First-principles data

In4Al3P7 (R3m); DFT-PBEsol (remark: without LO-TO splitting); top optical phonon 454 cm-1
NiTe (R-3m), +1% strain applied along the [1-100] axis; r²SCAN+D3(BJ); lattice constant a 3.840 Å; lattice constant c 19.80 Å; density 7.390 g/cm³; mean distance to the nearest neighbour 2.471 Å; shortest distance from Te to its first shell of neighbours 2.471 Å; longest distance from Te to its first shell of neighbours 2.510 Å; vs lab value: unstrained NiTe (imgreite, P63/mmc): density 8.47 g/cm³ (calculated from X-ray cell)